Q: What does ωB97M-V/SMD//B3LYP-D4 give for the third transition state in the aqueous cleavage of the Hf-O bond of Hf(OH)3-OZr(OH)3 (a cluster model of doped or mixed HfO2) by H2O2 (keeping its O-O bond) (3 further explicit waters, etchant at 1 mol/L, a path on which the metal first binds the new group; at this point: Hf-O forms and 2 H transfers)?
A: The Wiberg bond index (WBI) for the Hf-O bond to the departing group is 0.49, the charge of the central Hf in Knizia's intrinsic atomic orbital scheme is 1.70 e, the leaving-oxygen IAO charge is -0.82 e and the Hf-O Wiberg bond order (forming bond) is 0.47.

Task: estimate the ωB97M-V/SMD//B3LYP-D4 result for the fifth transition state in the aqueous cleavage of the Hf-O bond of Hf(OH)3-OHf(OH)3 (a cluster model of HfO2) by H2O2 (keeping its O-O bond) (3 further explicit waters, etchant at 1 mol/L, a path on which the metal first binds the new group; at this point: Hf-O breaks).
Answer: Wiberg bond index (WBI) for the Hf-O bond to the departing group 0.09, charge of the central Hf in Knizia's intrinsic atomic orbital scheme 1.73 e and leaving-oxygen IAO charge -0.70 e

Q: What does ωB97M-V/SMD//B3LYP-D4 give for the third intermediate in the aqueous cleavage of the Hf-O bond of Hf(OH)3-OZr(OH)3 (a cluster model of doped or mixed HfO2) by H3PO4 (3 further explicit waters, etchant at 1 mol/L, a path on which the metal first binds the new group; at this point: with the bond whole and a new group other than water on the metal)?
A: The Wiberg bond index (WBI) for the Hf-O bond to the departing group is 0.48, the charge of the central Hf in Knizia's intrinsic atomic orbital scheme is 1.74 e and the leaving-oxygen IAO charge is -0.82 e.

Q: What does ωB97M-V/SMD//B3LYP-D4 give for the second transition state in the aqueous cleavage of the Hf-O bond of Hf(OH)3-OAl(OH)2(H2O) (a cluster model of doped or mixed HfO2) by F⁻ (3 further explicit waters, etchant at 1 mol/L, a path on which the metal first binds the new group; at this point: Hf-O breaks)?
A: The Wiberg bond index (WBI) for the Hf-O bond to the departing group is 0.05, the charge of the central Hf in Knizia's intrinsic atomic orbital scheme is 1.80 e and the leaving-oxygen IAO charge is -0.93 e.

Q: What does ωB97M-V/SMD//B3LYP-D4 give for the intermediate minimum along the reaction coordinate for Hf–O scission by NH3 in the water-solvated HfO2 model cluster Hf(OH)3-OHf(OH)3 (3 further explicit waters, etchant at 1 mol/L, a path on which the metal first binds the new group; at this point: with the bond whole and a new group other than water on the metal)?
A: The Wiberg bond index (WBI) for the Hf-O bond to the departing group is 0.43, the charge of the central Hf in Knizia's intrinsic atomic orbital scheme is 1.70 e, the leaving-oxygen IAO charge is -0.82 e and the new-bond Hf–N Wiberg index is 0.33.

Task: estimate the ωB97M-V/SMD//B3LYP-D4 result for the transition state in the aqueous cleavage of the Hf-O bond of Hf(OH)3-OHf(OH)3 (a cluster model of HfO2) by acid hydrolysis with H3O⁺ (3 further explicit waters, etchant at 1 mol/L, hydrolysis; at this point: Hf-O breaks).
Answer: Wiberg bond index (WBI) for the Hf-O bond to the departing group 0.07, charge of the central Hf in Knizia's intrinsic atomic orbital scheme 1.80 e and leaving-oxygen IAO charge -0.81 e

Q: What does ωB97M-V/SMD//B3LYP-D4 give for the second intermediate in the aqueous cleavage of the Hf-O bond of Hf(OH)3-OTi(OH)3 (a cluster model of doped or mixed HfO2) by HCl (3 further explicit waters, etchant at 1 mol/L, its parts already together, a path on which the metal first binds the new group; at this point: with the bond whole and a new group other than water on the metal)?
A: The Wiberg bond index (WBI) for the Hf-O bond to the departing group is 0.42, the charge of the central Hf in Knizia's intrinsic atomic orbital scheme is 1.62 e, the leaving-oxygen IAO charge is -0.80 e and the new-bond Hf–Cl Wiberg index is 0.73.

Q: What does ωB97M-V/SMD//B3LYP-D4 give for the second intermediate in the aqueous cleavage of the Hf-O bond of HfF3-OSi(OH)3 (a cluster model of a silicate of Hf) by H2O2 (keeping its O-O bond) (3 further explicit waters, etchant at 1 mol/L, a path on which the metal first binds the new group; at this point: with the bond whole and a new group other than water on the metal)?
A: The Wiberg bond index (WBI) for the Hf-O bond to the departing group is 0.32, the charge of the central Hf in Knizia's intrinsic atomic orbital scheme is 1.82 e and the leaving-oxygen IAO charge is -0.86 e.